First-principles data

Within r2SCAN+rVV10, a surface Hf atom (bonded to 6 O, and to N of the adsorbate; 0.8 Å below the adsorbate-free surface's top heavy atom; one of 2 alike) beside intact adsorbed Zr(NMe2)4 on bare (-111) surface of monoclinic HfO2 (surface coverage 0.76 nm⁻²) is found to have a d_min(Hf–O) of 2.06 Å, a maximum bond distance r_max(Hf–O) of 2.35 Å and a distance from surface Hf to the bonded N atom of the adsorbate of 2.28 Å.